Within DFT (r2SCAN), PtNi₂Cu₃(112̄0) (#156) (3.9 Å thick film) (remark: doubtful) is found to have a surface energy of 2.00 J/m².
The (100) surface of MnNiCu2 (I-4m2) (7.2 Å film) was studied in DFT (r2SCAN), where its mean distance to the nearest neighbour equals 2.473 Å, its distance between the film's outermost nuclei equals 5.615 Å and its shortest distance between two atoms equals 2.426 Å.
The neutral Va_Rh defect in Sr₂Rh₂GeSi (#99) (24-site supercell, all Δμ = 0 relative to the elemental phases) was studied in DFT (r2SCAN), where its defect formation energy equals 2.65 eV.
Within N12-SX, RbTlI₂(101̄0) (#166) (7.2 Å thick film) is found to have a theoretical band gap of 3.06 eV.
Within optPBE-vdW, a neutral O vacancy (5-fold site) in Ba2LuBiO6 (C2/m) (30-atom cell, from the pure elements) (remark: doubtful: it includes the strain energy of another functional's geometry) is found to have a defect formation energy of 2.93 eV.
Within DFT (PBEsol), the (010) surface of TiSi (Cmcm) (18.6 Å film) is found to have a density of states within about 0.2 eV of the Fermi level of 0.688 states/eV per atom.
The neutral Va_N defect (site 2 of 4) in Ti₄NbCN₄ (#160) (40-atom supercell) was studied in DFT (PBEsol), where its density of states within about 0.4 eV of the Fermi level equals 0.377 states/eV per atom.
ScAl₂CNO (#166) was studied in DFT (r2SCAN), where its lattice constant a equals 3.226 Å and its lattice constant c equals 44.40 Å.